Formula, Space group, System, Method, Remark, Substitution energy [eV]
iron sesquioxide (Fe2O3), "R-3c, no. 167", "nickel substituting for iron, site fraction 1/16", PBEsol, "doubtful: the cells may be in different spin or electronic states, so their differences needn't come from the stated change", 0.9
InZn2AgSc4, "R-3m, no. 166", "magnesium substituting for zinc, site fraction 1/8", r2SCAN, -, 0.5
GaAu2Sr, "P63/mmc, no. 194", "cadmium substituting for gold, site fraction 1/16", PBEsol, -, 0.5
IrPTe, Pca21, "S substituting for P, 1 in 8", MS1, doubtful: it includes the strain energy of another functional's geometry, 1.2
NiAs-type TiSe, P63/mmc, "Bi substituting for Ti, 1 in 18", r2SCAN, -, 4.7
CdAs2, I4122, "Ru substituting for Cd, 1 in 8", MACE-MPA-0 (machine-learned potential), -, 1.6
HgGeSb2, "I-42d, no. 122", "aluminum substituting for germanium, site fraction 1/10", PBEsol, -, -0.3
MgYSc4Se8, R3m, "Cl substituting for Se (next to 1 Mg and 3 Sc), 1 in 16", HSE06, -, 0.6
ZnNi6Mn, "P4/mmm, no. 123", "aluminum substituting for zinc, site fraction 1/4", r2SCAN, doubtful, -1.2
Ba4GeP, "Fddd, no. 70", "silicon substituting for germanium, site fraction 1/4", SevenNet-l3i5 (machine-learned potential), -, 0.5
BiCu2O4, "C2/c, no. 15", "antimony substituting for bismuth, site fraction 1/4", SCAN+rVV10, doubtful: it includes the strain energy of another functional's geometry, -1.0
Al6ZrSc2, "P6/mmm, no. 191", "hafnium substituting for zirconium, site fraction 1/6", r2SCAN, -, 0.3